Calculated properties

| Crystal | Symmetry | Functional | Theoretical direct bandgap Eg,dir (G0W0 with SOC) [eV] | Theoretical G₀W₀+SOC gap difference Eg(direct) − Eg(fundamental) [eV] |
|---|---|---|---|---|
| Ba4Nb2O9 | P321 | G0W0 from r2SCAN (with r2SCAN's spin-orbit coupling added) | 5.82 | 0.06 |
| Sr3As4 | Fdd2 | G0W0 from r2SCAN (with r2SCAN's spin-orbit coupling added) | 1.58 | 0.27 |
| chalcopyrite silver indium ditelluride | - | G0W0 from r2SCAN (with r2SCAN's spin-orbit coupling added) | 0.83 | 0.00 |
| YBaF5 | C2/c | G0W0 from r2SCAN (with r2SCAN's spin-orbit coupling added) | 11.58 | 0.00 |
| RuAsSe | P21/c | G0W0 from r2SCAN (with r2SCAN's spin-orbit coupling added) | 1.28 | 0.31 |
| olivine-type SnCa2S4 | - | G0W0 from r2SCAN (with r2SCAN's spin-orbit coupling added) | 4.16 | 0.00 |
| Ga2MgSiN4 | I-42m | G0W0 from r2SCAN (with r2SCAN's spin-orbit coupling added) | 4.81 | 0.20 |
| phosphorus(V) sulfide | P-1 | G0W0 from r2SCAN | 4.19 | 0.01 |